Computed values

| Crystal | System | Method | Remark | Result |
|---|---|---|---|---|
| gas-phase dissociative electron attachment e⁻ + InMe2(NCO) → InMe(NCO) + CH3⁻ | - | CCSD(T)//ωB97X-D3(BJ) | not checked against measurements | thermodynamic threshold energy at 0 K 2.64 eV |
| GaN(10-10), with one OH on each top Ga and one H on each top N | etch step *Ga + *OH + HF(g) + H2O(g) → *Ga-F + H2O(g) + H2O(g) (HF turning OH into H2O, with H2O as the proton's relay), 0.99 nm² cell | r²SCAN+rVV10 | - | vacuum-referenced energy of the slab's highest occupied state after reaction and desorption of any volatile product -6.79 eV; slab LUMO energy vs. vacuum after reaction, with any gas-phase product removed -3.91 eV; outward dipole difference per cell, μ_final − μ_initial, between the surfaces after and before the step, with any gaseous product desorbed -0.14 e Å |
| an extra Ag atom in amorphous Ta75Si25 | relaxed from the largest voids, mean over sites | PBEsol on r²SCAN geometries | not checked against measurements; a learned potential made the glass | formation energy in the Ag-rich limit (bulk Ag reference) 2.16 eV |
| (112̄4) twin boundary in WC-type TaN | - | RPBE | not checked against measurements | interfacial energy of the grain boundary 2.339 J m⁻² |